Simulation summary

| formula | space group | system | functional | remark | result |
|---|---|---|---|---|---|
| Ti2MoBi | P4/mmm | - | GGA-PBEsol | - | unit-cell edge length a 3.435 Å; unit-cell edge length c 5.977 Å |
| cubic La6NiSn2 | Fm-3m | - | HSE | - | electronic DOS in a window of about ±0.4 eV centered on the Fermi energy 0.837 states/eV per atom |
| Br6Ca2Mn | - | neutral Ca vacancy defect in a sheet, calculated in a cell of 27 atoms | r²SCAN | - | EA 6.57 eV |
| monoclinic Cd2Pb3S5 | C2/m | neutral S vacancy defect (site 3 of 3), 30-atom cell, μi = μi(pure element) | HSE | doubtful: it includes the strain energy of another functional's geometry | formation enthalpy 2.13 eV |
| rhombohedral Ca4Mg3 | R-3 | - | MEAM (force field) | - | arithmetic mean of the Voigt and Reuss shear moduli 16.75 GPa; aggregate Young's modulus Y (VRH) 42.07 GPa; C11 54.82 GPa; C12 17.86 GPa; C13 13.73 GPa; C33 58.32 GPa |
| tetragonal Ca3Mg4Sc | P4/mmm | (110) slab, film thickness 10.7 Å | GGA-PBEsol | - | work function Φ 3.29 eV |
| trigonal C4Nb2SiTa | P3m1 | substitutional B impurity at the C site (next to 3 Nb and 1 Si), substitution level 1/16 | r2SCAN+SOC | - | electronic DOS in a window of about ±0.4 eV centered on the Fermi energy 0.357 states/eV per atom |
| α-yttrium dicarbide | - | substitutional P impurity at the C site, substitution level 1/16 | optB88-vdW | - | electronic DOS in a window of about ±0.4 eV centered on the Fermi energy 0.264 states/eV per atom |